Calculations on (0001)-oriented wurtzite-type GaN between Zr(0001) electrodes at zero bias (8 cation planes thick, hcp Zr strained to fit the film, single domain, planes counted from the interface that the polarization points away from) with r²SCAN+rVV10 (remark: not checked against measurements; an electrode reconstructed; an interface reacted) yield an avg. cation Bader charge, cation plane no. 1 of -0.13 e, an avg. cation Bader charge, cation plane no. 2 of 1.61 e, an avg. cation Bader charge, cation plane no. 3 of 1.62 e, an avg. cation Bader charge, cation plane no. 4 of 1.62 e, an avg. cation Bader charge, cation plane no. 5 of 1.62 e and an avg. cation Bader charge, cation plane no. 6 of 1.62 e.
Calculations on a zero-bias MIM junction of FE Hf0.5Zr0.5O2(111) (Pca2_1) with Ru(0001) on both sides (6 cation planes thick, ordered alloy, hcp Ru strained to fit the film, abrupt single-domain model, polarization counted from cubic fluorite, with 1/2 O removed and 1/2 F added for each outermost cation at its top interface, polarized toward the top interface, planes counted from the interface that the polarization points away from) with r²SCAN+rVV10 (remark: not checked against measurements) yield an avg. cation Bader charge, cation plane no. 1 of 2.57 e, an avg. cation Bader charge, cation plane no. 2 of 2.67 e, an avg. cation Bader charge, cation plane no. 3 of 2.67 e, an avg. cation Bader charge, cation plane no. 4 of 2.67 e, an avg. cation Bader charge, cation plane no. 5 of 2.67 e and an avg. cation Bader charge, cation plane no. 6 of 2.45 e.
With r²SCAN+rVV10, we obtain for a shorted capacitor of polar (Pca21) HfO2 (001) between Si-ended MoSi2(001) electrodes (8 cation planes thick, tetragonal MoSi2 strained to fit the film, abrupt single-domain model, polarization counted from cubic fluorite, planes counted from the interface that the polarization points away from) (remark: not checked against measurements) an avg. cation Bader charge, cation plane no. 1 of 2.54 e, an avg. cation Bader charge, cation plane no. 2 of 2.66 e, an avg. cation Bader charge, cation plane no. 3 of 2.66 e, an avg. cation Bader charge, cation plane no. 4 of 2.66 e, an avg. cation Bader charge, cation plane no. 5 of 2.66 e and an avg. cation Bader charge, cation plane no. 6 of 2.66 e.
With r²SCAN+rVV10, we obtain for a shorted capacitor of polar (Pca21) Hf0.5Zr0.5O2 (001) between Mo(110) electrodes (8 cation planes thick, ordered alloy, bcc Mo strained to fit the film, abrupt single-domain model, polarization counted from cubic fluorite, planes counted from the interface that the polarization points away from) (remark: not checked against measurements) an avg. cation Bader charge, cation plane no. 1 of 2.45 e, an avg. cation Bader charge, cation plane no. 2 of 2.67 e, an avg. cation Bader charge, cation plane no. 3 of 2.67 e, an avg. cation Bader charge, cation plane no. 4 of 2.67 e, an avg. cation Bader charge, cation plane no. 5 of 2.67 e and an avg. cation Bader charge, cation plane no. 6 of 2.67 e.
With r²SCAN+rVV10, we obtain for a shorted capacitor of wurtzite Al0.67Sc0.33N (0001) on Ti-ended TiN(111) and under Ru(0001) (8 cation planes thick, ordered alloy with zigzag chains of the rarer cation, rock-salt TiN and hcp Ru strained to fit the film, abrupt single-domain model, polarized away from the top interface, planes counted from the interface that the polarization points away from) (remark: not checked against measurements; the bottom electrode is strained by up to 5.6%) an avg. cation Bader charge, cation plane no. 1 of 2.21 e, an avg. cation Bader charge, cation plane no. 2 of 2.23 e, an avg. cation Bader charge, cation plane no. 3 of 2.23 e, an avg. cation Bader charge, cation plane no. 4 of 2.23 e, an avg. cation Bader charge, cation plane no. 5 of 2.23 e and an avg. cation Bader charge, cation plane no. 6 of 2.23 e.
Calculations on a hexagonal wurtzite Al0.67Sc0.33N(0001) slab between the Ti-terminated (111) surfaces of two TiN electrodes shorted together (8 cation planes thick, ordered alloy with zigzag chains of the rarer cation, rock-salt TiN strained to fit the film, abrupt single-domain model, with 1/3 N removed for each outermost cation at its top interface, polarized toward the top interface, planes counted from the interface that the polarization points away from) with r²SCAN+rVV10 (remark: not checked against measurements; the electrode is strained by up to 5.6%) yield an avg. cation Bader charge, cation plane no. 1 of 2.14 e, an avg. cation Bader charge, cation plane no. 2 of 2.23 e, an avg. cation Bader charge, cation plane no. 3 of 2.23 e, an avg. cation Bader charge, cation plane no. 4 of 2.23 e, an avg. cation Bader charge, cation plane no. 5 of 2.23 e and an avg. cation Bader charge, cation plane no. 6 of 2.23 e.
With r²SCAN+rVV10, we obtain for (001)-oriented polar orthorhombic ZrO2 (space group Pca2_1) between short-circuited tungsten-terminated WN(0001) electrodes (8-cation-plane slab, WN of NiAs type strained in plane to fit the ferroelectric, abrupt interfaces, no domain walls, P taken relative to the cubic CaF2-type phase, planes counted from the interface where P points into the film) (remark: not checked against measurements; the electrode is strained by up to 6.8%) an avg. cation Bader charge, cation plane no. 1 of 2.50 e, an avg. cation Bader charge, cation plane no. 2 of 2.67 e, an avg. cation Bader charge, cation plane no. 3 of 2.68 e, an avg. cation Bader charge, cation plane no. 4 of 2.68 e, an avg. cation Bader charge, cation plane no. 5 of 2.68 e and an avg. cation Bader charge, cation plane no. 6 of 2.68 e.
With r²SCAN+rVV10, we obtain for (001)-oriented polar orthorhombic Hf0.5Zr0.5O2 (space group Pca2_1) between short-circuited titanium-terminated TiN(111) electrodes (8 cation planes thick, ordered alloy, rock-salt TiN strained to fit the film, abrupt single-domain model, polarization counted from cubic fluorite, with 1/2 O removed for each outermost cation at its top interface, polarized away from the top interface, planes counted from the interface that the polarization points away from) (remark: not checked against measurements; the film became distorted at an interface) an avg. cation Bader charge, cation plane no. 1 of 1.90 e, an avg. cation Bader charge, cation plane no. 2 of 2.66 e, an avg. cation Bader charge, cation plane no. 3 of 2.67 e, an avg. cation Bader charge, cation plane no. 4 of 2.67 e, an avg. cation Bader charge, cation plane no. 5 of 2.67 e and an avg. cation Bader charge, cation plane no. 6 of 2.64 e.